Computed values

Crystal; System; Functional; Remark; Core-level Mo 3d binding-energy shift (relative to the same atom without the defect) [eV]
m-HfO2(010) sandwiched by Mo(110) electrodes; "Mo atom (bonded to 2 O at 2.16 to 2.27 Å and 9 Mo at 2.66 to 3.24 Å; bonded to the added O; in the electrode's outer plane) at interstitial O (1.5 Å outside the electrode's outer plane) in a stack"; r2SCAN ΔSCF; "atoms' shifts narrowly missed their lab check; one small model of the interface"; 0.22
1L MoS2 covered by amorphous HfO2; "Mo atom (bonded to 5 S at 2.36 to 2.40 Å and 1 Cl at 2.81 Å; bonded to the added Cl; 3.0 Å into the monolayer MoS2 from the other interface) at Cl on S's site with added H (charge 0; spin moment 2 μB; 0.5 Å into the monolayer MoS2 from the interface) in a stack"; r2SCAN ΔSCF on HSE06+D3(BJ) geometries; "atoms' shifts narrowly missed their lab check; one small model of the interface; the mean of any spin-split line"; -0.73